First-principles data

Formula & Symmetry & Method & Remark & Total magnetic moment per atom [Bohr magnetons per atom] \\
\hline
ordered Ca$_{3}$W$_{0.5}$Mo$_{0.5}$O$_{6}$ & R3, No. 146 & r2SCAN & - & 0.00 \\
Ni$_{7}$O$_{8}$ & P2/m, No. 10 & r2SCAN+U & the magnetic order is undecided & 0.27 \\
rocksalt tin monosulfide & - & HSEsol & - & 0.00 \\
Mn$_{6}$Na$_{5}$Sb$_{4}$As$_{2}$ & I4/mmm, No. 139 & PBE & - & 0.00 \\
Ti$_{2}$CH$_{2}$ & P-3m1, No. 164 & r2SCAN & - & 0.00 \\
HfMnCo2B & P4/mbm & r2SCAN & - & 0.00 \\
BiSbTe$_{3}$ & R3m, No. 160 & r2SCAN+D4 & - & 0.00 \\
Cu$_{3}$K$_{8}$O$_{8}$ & C2/m, No. 12 & r2SCAN & - & 0.00 \\
InPF$_{6}$ & Fm-3m, No. 225 & PBE & - & 0.00 \\
Hf$_{2}$Sr$_{2}$BaO$_{7}$ & I4/mmm, No. 139 & PBE & - & 0.00 \\
GdMgAg2 & Fm-3m & PBE & - & 0.00 \\
KCuIn2Se4 & Cc & r2SCAN & - & 0.00 \\
half-Heusler AlLiSi & - & PBE & - & 0.00 \\
InLu$_{2}$N$_{3}$ & P-3m1, No. 164 & r2SCAN & - & 0.00 \\
Li3V2O5 & C2/c & r2SCAN+U & - & 0.00 \\
TcEuB$_{4}$ & Cmmm, No. 65 & r2SCAN & - & 1.11 \\
TcCrCl$_{6}$ & R3, No. 146 & r2SCAN+U & - & 0.00 \\
Co$_{2}$FeB & Pmc2$_{1}$, No. 26 & PBE & - & 1.11 \\
Os$_{2}$CeSi$_{2}$ & I4/mmm, No. 139 & PBE & - & 0.00 \\
CrPdLiF$_{6}$ & P4$_{2}$nm, No. 102 & r2SCAN+U & - & 0.11 \\
K$_{2}$SeBr$_{6}$ (potassium hexabromoselenate) & Fm-3m, No. 225 & r2SCAN+rVV10 & - & 0.00 \\
BaNdON & P21/c & PBE & 4f moments left out & 0.00 \\
YCaCsCl$_{6}$ & F-43m, No. 216 & PBE & - & 0.00 \\
Pd$_{9}$RuMn$_{2}$ & Cmmm, No. 65 & r2SCAN & - & 1.15 \\
Hg$_{2}$Na & P6/mmm, No. 191 & r2SCAN & - & 0.00 \\
AlOCl (aluminium oxychloride) & F-43m, No. 216 & PBE & - & 0.00 \\
ThCr2Si2-type Pd$_{2}$BaAs$_{2}$ & I4/mmm, No. 139 & BEEF-vdW & - & 0.00 \\
BaK$_{2}$GeS$_{4}$ & Cc, No. 9 & PBE & - & 0.00 \\
Y₂TeSeS & R3m & r2SCAN+rVV10 & - & 0.00 \\
LiCa2CuPb5 & P4/mmm & PBE & - & 0.00 \\
ordered Cs$_{0.5}$Li$_{0.5}$F & C2/c, No. 15 & r2SCAN+rVV10 & - & 0.00 \\
Sc$_{3}$Au$_{2}$F$_{15}$ & P-1, No. 2 & r2SCAN+rVV10 & - & 0.00 \\